[WC] ZrTi6Ge4 [R-3m]: near-Fermi-level density of states (DOS, window half-width ≈ 0.4 eV) = 0.976 states/eV per atom
[HSE06 hybrid DFT] Co₆Al₅Ge [Cmmm], Cu_Co (14-fold site), Cu doping level: 16.7%: near-Fermi-level density of states (DOS, window half-width ≈ 0.4 eV) = 0.206 states/eV per atom, spin polarisation of the electronic states near the Fermi level = -2.07 %, net spin magnetisation per cell = 4.555 Bohr magnetons, largest on-site spin moment = 1.247 Bohr magnetons
[HSE06 hybrid DFT] Ag₅In₂Sn [Pmmm], Zn_In, Zn doping level: 25%: near-Fermi-level density of states (DOS, window half-width ≈ 0.4 eV) = 0.263 states/eV per atom
[HSEsol] Pt₂Ni₈Ga [C2/m]: near-Fermi-level density of states (DOS, window half-width ≈ 0.4 eV) = 0.356 states/eV per atom, spin polarisation of the electronic states near the Fermi level = -32.34 %, largest on-site spin moment = 1.066 Bohr magnetons
[optB86b-vdW] UOs₃B₂ [P6/mmm], Ir_Os, Ir doping level: 16.7%: near-Fermi-level density of states (DOS, window half-width ≈ 0.4 eV) = 0.756 states/eV per atom, spin polarisation of the electronic states near the Fermi level = 29.28 %, net spin magnetisation per cell = 2.353 Bohr magnetons, largest on-site spin moment = 1.348 Bohr magnetons
[HSE06 hybrid DFT] MgHfRhGa [F-43m]: near-Fermi-level density of states (DOS, window half-width ≈ 0.4 eV) = 0.370 states/eV per atom
[DFT (PBEsol)] Ga₃PSb₂ [P3m1], neutral V_P, 24 atoms/cell: near-Fermi-level density of states (DOS, window half-width ≈ 0.4 eV) = 0.285 states/eV per atom
[DFT (PBEsol)] Ti8MoWRh6 [I4/mmm]: near-Fermi-level density of states (DOS, window half-width ≈ 0.4 eV) = 0.924 states/eV per atom, formation energy referenced to the P4/mmm phases of Ti₄MoRh₃ and Ti₄WRh₃ = 0.943 meV per atom